With ωB97M-V//ωB97X-D3(BJ), we obtain for gaseous InF3(CO) (name: carbonyltrifluoroindium) a contribution of fluorine 2p atomic orbitals to the molecular orbital that loses an electron on vertical ionization of 96 % and an RMS radius of the orbital vacated by vertical ionization of 2.0 Å.

With ωB97M-V//ωB97X-D3(BJ), we obtain for gaseous PF5 (name: phosphorus pentafluoride) a contribution of fluorine 2p atomic orbitals to the molecular orbital that loses an electron on vertical ionization of 100 % and an RMS radius of the orbital vacated by vertical ionization of 1.7 Å.

Calculations on gaseous CF3CHFCF3 (name: 1,1,1,2,3,3,3-heptafluoropropane) with ωB97M-V//ωB97X-D3(BJ) yield a contribution of fluorine 2p atomic orbitals to the molecular orbital that loses an electron on vertical ionization of 66 %, a contribution of carbon 2p atomic orbitals to the molecular orbital that loses an electron on vertical ionization of 27 % and an RMS radius of the orbital vacated by vertical ionization of 1.8 Å.

Calculations on gaseous HF (name: hydrogen fluoride) with ωB97M-V//ωB97X-D3(BJ) yield a contribution of fluorine 2p atomic orbitals to the molecular orbital that loses an electron on vertical ionization of 100 % and an RMS radius of the orbital vacated by vertical ionization of 0.7 Å.

Calculations on gaseous C2F6 (name: hexafluoroethane) with ωB97M-V//ωB97X-D3(BJ) yield a contribution of fluorine 2p atomic orbitals to the molecular orbital that loses an electron on vertical ionization of 75 %, a contribution of carbon 2p atomic orbitals to the molecular orbital that loses an electron on vertical ionization of 16 %, a contribution of carbon 2s atomic orbitals to the molecular orbital that loses an electron on vertical ionization of 6 % and an RMS radius of the orbital vacated by vertical ionization of 1.7 Å.

With ωB97M-V//ωB97X-D3(BJ), we obtain for gaseous Si2F6 (name: hexafluorodisilane) a contribution of fluorine 2p atomic orbitals to the molecular orbital that loses an electron on vertical ionization of 51 %, a contribution of silicon 3p atomic orbitals to the molecular orbital that loses an electron on vertical ionization of 21 %, a contribution of silicon 3s atomic orbitals to the molecular orbital that loses an electron on vertical ionization of 20 %, a hole-orbital weight outside the occupied free-atom shells (vertical ionization) of 8 % and an RMS radius of the orbital vacated by vertical ionization of 1.8 Å.

With ωB97M-V//ωB97X-D3(BJ), we obtain for gaseous c-C4F8O (name: octafluorotetrahydrofuran) a contribution of fluorine 2p atomic orbitals to the molecular orbital that loses an electron on vertical ionization of 50 %, a contribution of carbon 2p atomic orbitals to the molecular orbital that loses an electron on vertical ionization of 31 %, a contribution of oxygen 2p atomic orbitals to the molecular orbital that loses an electron on vertical ionization of 11 %, a hole-orbital weight outside the occupied free-atom shells (vertical ionization) of 6 % and an RMS radius of the orbital vacated by vertical ionization of 1.9 Å.

Calculations on gaseous c-C4HF7 (name: heptafluorocyclobutane) with ωB97M-V//ωB97X-D3(BJ) yield a contribution of fluorine 2p atomic orbitals to the molecular orbital that loses an electron on vertical ionization of 52 %, a contribution of carbon 2p atomic orbitals to the molecular orbital that loses an electron on vertical ionization of 41 %, a hole-orbital weight outside the occupied free-atom shells (vertical ionization) of 7 % and an RMS radius of the orbital vacated by vertical ionization of 1.8 Å.

Calculations on gaseous AlF3 (name: aluminium trifluoride) with ωB97M-V//ωB97X-D3(BJ) yield a contribution of fluorine 2p atomic orbitals to the molecular orbital that loses an electron on vertical ionization of 100 % and an RMS radius of the orbital vacated by vertical ionization of 1.8 Å.

Calculations on gaseous GeH3(CF3) (name: (trifluoromethyl)germane) with ωB97M-V//ωB97X-D3(BJ) yield a contribution of fluorine 2p atomic orbitals to the molecular orbital that loses an electron on vertical ionization of 40 %, a contribution of germanium 4p atomic orbitals to the molecular orbital that loses an electron on vertical ionization of 23 %, a contribution of carbon 2p atomic orbitals to the molecular orbital that loses an electron on vertical ionization of 16 %, a contribution of hydrogen 1s atomic orbitals to the molecular orbital that loses an electron on vertical ionization of 9 %, a contribution of carbon 2s atomic orbitals to the molecular orbital that loses an electron on vertical ionization of 7 % and a hole-orbital weight outside the occupied free-atom shells (vertical ionization) of 5 %.

Calculations on gaseous CHF2CF2CHF2 (name: 1,1,2,2,3,3-hexafluoropropane) with ωB97M-V//ωB97X-D3(BJ) yield a contribution of fluorine 2p atomic orbitals to the molecular orbital that loses an electron on vertical ionization of 56 %, a contribution of carbon 2p atomic orbitals to the molecular orbital that loses an electron on vertical ionization of 32 %, a contribution of hydrogen 1s atomic orbitals to the molecular orbital that loses an electron on vertical ionization of 6 %, a hole-orbital weight outside the occupied free-atom shells (vertical ionization) of 5 % and an RMS radius of the orbital vacated by vertical ionization of 1.8 Å.

Calculations on gaseous SnH3(CF3) (name: trihydrido(trifluoromethyl)tin) with ωB97M-V//ωB97X-D3(BJ) yield a contribution of fluorine 2p atomic orbitals to the molecular orbital that loses an electron on vertical ionization of 36 %, a contribution of tin 5p atomic orbitals to the molecular orbital that loses an electron on vertical ionization of 22 %, a contribution of carbon 2p atomic orbitals to the molecular orbital that loses an electron on vertical ionization of 18 %, a contribution of hydrogen 1s atomic orbitals to the molecular orbital that loses an electron on vertical ionization of 9 %, a contribution of carbon 2s atomic orbitals to the molecular orbital that loses an electron on vertical ionization of 9 % and a hole-orbital weight outside the occupied free-atom shells (vertical ionization) of 5 %.

Calculations on gaseous CH2F2 (name: difluoromethane) with ωB97M-V//ωB97X-D3(BJ) yield a contribution of fluorine 2p atomic orbitals to the molecular orbital that loses an electron on vertical ionization of 57 %, a contribution of hydrogen 1s atomic orbitals to the molecular orbital that loses an electron on vertical ionization of 25 %, a contribution of carbon 2p atomic orbitals to the molecular orbital that loses an electron on vertical ionization of 15 % and an RMS radius of the orbital vacated by vertical ionization of 1.4 Å.

With ωB97M-V//ωB97X-D3(BJ), we obtain for gaseous HfF4(NCMe) (name: (acetonitrile)tetrafluorohafnium) a contribution of fluorine 2p atomic orbitals to the molecular orbital that loses an electron on vertical ionization of 66 %, a contribution of nitrogen 2p atomic orbitals to the molecular orbital that loses an electron on vertical ionization of 16 %, a contribution of carbon 2p atomic orbitals to the molecular orbital that loses an electron on vertical ionization of 13 % and an RMS radius of the orbital vacated by vertical ionization of 2.5 Å.

With ωB97M-V//ωB97X-D3(BJ), we obtain for gaseous PbF2 (name: lead difluoride) a contribution of fluorine 2p atomic orbitals to the molecular orbital that loses an electron on vertical ionization of 60 %, a contribution of lead 6s atomic orbitals to the molecular orbital that loses an electron on vertical ionization of 27 %, a contribution of lead 6p atomic orbitals to the molecular orbital that loses an electron on vertical ionization of 10 % and an RMS radius of the orbital vacated by vertical ionization of 1.9 Å.